First-principles data

At the hybrid DFT (HSE06) level, a vacant Ga site next to a N atom occupying an O lattice site in monoclinic gallium oxide (energetically preferred configuration in each charge state) (remark: not checked against measurements) shows a ΔEf (q = +4, EF = E_VBM) at a hydrostatic volume change ΔV/V0 = -1.5% of 80 meV, a ΔEf (q = +4, EF = E_VBM) at a hydrostatic volume change ΔV/V0 = +1.5% of -101 meV, a ΔE_form (-2% biaxial strain, (001) plane, q = +4, EF at VBM) of -20 meV, a ΔE_form (+2% biaxial strain, (001) plane, q = +4, EF at VBM) of 194 meV, a ΔEf (q = +4, EF = E_VBM) at -1% strain under uniaxial stress along [100] of 26 meV and a ΔEf (q = +4, EF = E_VBM) at +1% strain under uniaxial stress along [100] of -37 meV.
At the hybrid DFT (HSE06) level, a Si atom occupying a Hf lattice site next to a Mg atom occupying a Hf lattice site in ferroelectric orthorhombic hafnium oxide (energetically preferred configuration in each charge state) (remark: not checked against measurements) shows a ΔEf (q = -2, EF = E_VBM) at a hydrostatic volume change ΔV/V0 = -1.5% of -46 meV, a ΔEf (q = -2, EF = E_VBM) at a hydrostatic volume change ΔV/V0 = +1.5% of 22 meV, a ΔE_form (-2% biaxial strain, (001) plane, q = -2, EF at VBM) of -411 meV, a ΔEf (q = -2, EF = E_VBM) at -1% strain under uniaxial stress along [100] of -48 meV and a ΔEf (q = -2, EF = E_VBM) at +1% strain under uniaxial stress along [100] of 24 meV.
According to hybrid DFT (HSE06), an O atom occupying a N lattice site next to a C atom occupying a N lattice site in β-silicon nitride (energetically preferred configuration in each charge state) (remark: the pair may not be bound; the supercell may bias an open shell's anisotropy; not checked against measurements) has a ΔEf (q = +1, EF = E_VBM) at a hydrostatic volume change ΔV/V0 = -1.5% of 63 meV, a ΔEf (q = +1, EF = E_VBM) at a hydrostatic volume change ΔV/V0 = +1.5% of -64 meV, a ΔE_form (-2% biaxial strain, (001) plane, q = +1, EF at VBM) of 84 meV, a ΔE_form (+2% biaxial strain, (001) plane, q = +1, EF at VBM) of -107 meV, a strain-induced shift in formation energy for the lowest-energy defect orientation, uniaxial stress along [100], -1% strain, q = +1, EF = E_VBM of -5 meV and a strain-induced shift in formation energy for the lowest-energy defect orientation, uniaxial stress along [100], +1% strain, q = +1, EF = E_VBM of -31 meV.
At the hybrid DFT (HSE06) level, a Cu interstitial in alpha-quartz silica (energetically preferred configuration in each charge state) (remark: the supercell may bias an open shell's anisotropy; not checked against measurements) shows a ΔEf (q = +2, EF = E_VBM) at a hydrostatic volume change ΔV/V0 = -1.5% of -3 meV, a ΔEf (q = +2, EF = E_VBM) at a hydrostatic volume change ΔV/V0 = +1.5% of 14 meV, a ΔE_form (-2% biaxial strain, (001) plane, q = +2, EF at VBM) of 40 meV, a ΔE_form (+2% biaxial strain, (001) plane, q = +2, EF at VBM) of 18 meV, a strain-induced shift in formation energy for the lowest-energy defect orientation, uniaxial stress along [100], -1% strain, q = +2, EF = E_VBM of -20 meV and a strain-induced shift in formation energy for the lowest-energy defect orientation, uniaxial stress along [100], +1% strain, q = +2, EF = E_VBM of 2 meV.
According to hybrid DFT (HSE06), a vacant N site next to a Si atom occupying an Al lattice site in w-aluminum nitride (energetically preferred configuration in each charge state) (remark: not checked against measurements) has a ΔEf (q = +1, EF = E_VBM) at a hydrostatic volume change ΔV/V0 = -1.5% of -55 meV, a ΔEf (q = +1, EF = E_VBM) at a hydrostatic volume change ΔV/V0 = +1.5% of 44 meV, a ΔE_form (-2% biaxial strain, (001) plane, q = +1, EF at VBM) of -297 meV, a ΔE_form (+2% biaxial strain, (001) plane, q = +1, EF at VBM) of 178 meV, a strain-induced shift in formation energy for the lowest-energy defect orientation, uniaxial stress along [100], -1% strain, q = +1, EF = E_VBM of -104 meV and a strain-induced shift in formation energy for the lowest-energy defect orientation, uniaxial stress along [100], +1% strain, q = +1, EF = E_VBM of 5 meV.
At the hybrid DFT (HSE06) level, interstitial H in cubic Y2O3 [Ia-3] (in its lowest form at each charge) (remark: not checked against measurements) shows a ΔEf (q = -1, EF = E_VBM) at a hydrostatic volume change ΔV/V0 = -1.5% of 51 meV, a ΔEf (q = -1, EF = E_VBM) at a hydrostatic volume change ΔV/V0 = +1.5% of -50 meV, an E_f(ε) − E_f(0) for charge state q = -1 with EF at the VBM, biaxial strain ε = -2% in the (001) plane, most favorable orientation of 56 meV, an E_f(ε) − E_f(0) for charge state q = -1 with EF at the VBM, biaxial strain ε = +2% in the (001) plane, most favorable orientation of -104 meV, a strain-induced shift in formation energy for the lowest-energy defect orientation, uniaxial stress along [110], -1% strain, q = -1, EF = E_VBM of 2 meV and a strain-induced shift in formation energy for the lowest-energy defect orientation, uniaxial stress along [110], +1% strain, q = -1, EF = E_VBM of -28 meV.
According to DFT-PBEsol, a Be atom occupying a Co lattice site in CaF2-type cobalt disilicide (remark: not checked against measurements) has a formation energy relative to the unstrained crystal at -1.5% hydrostatic volume strain of -10 meV, a formation energy relative to the unstrained crystal at +1.5% hydrostatic volume strain of 5 meV, a strain-induced change in formation energy, (001) biaxial strain of -2% of 14 meV, a strain-induced change in formation energy, (001) biaxial strain of +2% of 17 meV, a change in defect formation energy at -1% strain under uniaxial stress along [100] of 0 meV and a change in defect formation energy at +1% strain under uniaxial stress along [100] of 3 meV.
According to hybrid DFT (HSE06), a Cr interstitial next to C at a substitutional site in diamond cubic silicon (energetically preferred configuration in each charge state) (remark: the pair may not be bound) has a ΔEf (q = +1, EF = E_VBM) at a hydrostatic volume change ΔV/V0 = -1.5% of -136 meV, a ΔEf (q = +1, EF = E_VBM) at a hydrostatic volume change ΔV/V0 = +1.5% of 131 meV, an E_f(ε) − E_f(0) for charge state q = +1 with EF at the VBM, biaxial strain ε = -2% in the (001) plane, most favorable orientation of -206 meV, an E_f(ε) − E_f(0) for charge state q = +1 with EF at the VBM, biaxial strain ε = +2% in the (001) plane, most favorable orientation of 351 meV, a strain-induced shift in formation energy for the lowest-energy defect orientation, uniaxial stress along [110], -1% strain, q = +1, EF = E_VBM of -10 meV and a strain-induced shift in formation energy for the lowest-energy defect orientation, uniaxial stress along [110], +1% strain, q = +1, EF = E_VBM of 83 meV.